Formula, Symmetry, Case, experimental value, Theory, Remark, Result
rhombohedral AlIn, No. 166, "Ga atom occupying an In lattice site (Ga_In), 1 out of 16", -, GGA-PBE, -, substitution energy -0.22 eV
monoclinic CoCu, No. 12, "(100)-oriented surface, 16.5-Å-thick slab", -, EAM (force field), -, surface formation energy 1.69 J/m2
rock-salt PbS, -, "(110)-oriented surface, 8.5-Å-thick slab", -, GGA-PBE, -, average nearest-neighbor distance 2.755 Å; separation of the film's two opposite outermost atomic planes 6.477 Å; shortest nearest-neighbor distance 2.751 Å
hexagonal NiFe, No. 187, "(11-20)-oriented surface, 7.4-Å-thick slab", -, GGA-PBEsol, -, maximum spin magnetic moment on a single atom 2.942 Bohr magnetons
ZrVZn, Imma, -, -, GGA-PBE, -, ΔEf -0.10 eV atom⁻¹
tetragonal BaFe2As2, No. 139, "(101)-oriented surface, 3.8-Å-thick slab", "bulk BaFe2As2 (phase not stated): band gap 0 eV (a metal, no gap)", PW91, doubtful, calculated electronic band gap 0.00 eV
3R-MoS2, No. 160, "nanosheet, 5 monolayers", MoS2 (P63/mmc): electron affinity 4 eV, HSE06@PBE, doubtful, electron affinity 3.85 eV
orthorhombic WSnO4, No. 65, "(100)-oriented surface, 3.4-Å-thick slab", -, GGA-PBEsol, -, mean density of states in a window of roughly ±0.2 eV centred on EF 0.741 states/eV per atom
cubic BaSnO3, No. 221, "Tl atom occupying a Ba lattice site (Tl_Ba), 1 out of 8", -, GGA-PBE, doubtful: it includes the strain energy of another functional's geometry, substitution energy 6.24 eV
rock-salt ScS, Fm-3m, -, "a = 5.19 Å (NaCl type, 298 K), density 3.59 g/cm³ (pycnometry)", GGA-PBEsol, -, cell length a 5.153 Å; mass density 3.740 g/cm³; average nearest-neighbor distance 2.576 Å; shortest nearest-neighbor distance 2.576 Å
tetragonal CeCo2Si2, No. 139, "Y atom occupying a Ce lattice site (Y_Ce), 1 out of 5", -, r²SCAN, -, substitution energy -0.48 eV
cubic TbYNi4, No. 216, -, -, PET-OMat-S (machine-learned potential), -, K0 117 GPa
rhombohedral Na3LiNb4O12, No. 146, -, -, GGA-PBE, -, effective mass of electrons 1.05 m_e
tetragonal TaP, No. 109, "Nb atom occupying a Ta lattice site (Nb_Ta), 1 out of 18", -, GGA-PBEsol, -, substitution energy -0.18 eV
Al3BP4, P-43m, -, -, SevenNet-l3i5 (machine-learned potential), -, G_Hill 48.23 GPa; VRH-averaged elastic modulus E 126.0 GPa; enthalpy of mixing ΔH_mix from the F-43m end members BP and AlP 83.63 meV/atom; ν (Hill average) 0.306; empirical Vickers hardness estimate 7.282 GPa; polycrystalline P-wave velocity 8.268 km/s
CrCl3, -, nanosheet, -, GGA-PBE, -, cell length a 6.050 Å; average nearest-neighbor distance 2.357 Å; distance between the outermost atomic planes 2.673 Å; average distance d_avg from Cl to the 2 nearest atoms 2.357 Å
trigonal Cu2GaScO4, No. 164, "Zn atom occupying a Ga lattice site (Zn_Ga), 1 out of 4", -, GGA-PBEsol, -, substitution energy 1.70 eV
chalcopyrite CuGaSe2, -, "(110)-oriented surface, 10.1-Å-thick slab", -, GGA-PBE, -, ionization potential (IP) 5.16 eV
CuRh2Se4, I41/amd, "As substituting for Se, 1 in 16", -, r²SCAN, -, substitution energy 0.44 eV
rock-salt NaF, Fm-3m, "(001) surface, 9.3 Å film", -, SCAN, -, ionization potential (IP) 7.23 eV
orthorhombic YScInN3, No. 44, biaxially strained by -1% in the (100) plane, -, GGA-PBE, -, calculated maximum gap around the Fermi energy 0.643 eV; calculated energy gap between occupied and unoccupied states 0.643 eV
LaSi2NbO8, I-4m2, "(100) surface, 6.9 Å film", -, GGA-PBE, -, surface formation energy 0.38 J/m2
monoclinic Cd4SSe3, No. 8, "(010)-oriented surface, 6.5-Å-thick slab", -, GGA-PBE, -, average nearest-neighbor distance 2.584 Å; separation of the film's two opposite outermost atomic planes 4.713 Å; shortest nearest-neighbor distance 2.485 Å
MgAg2, -, "(001) film, about 10 Å thick ({0001} on the underlying hexagonal axes), with Al for the outermost Ag", -, GGA-PBEsol, -, work function 3.94 eV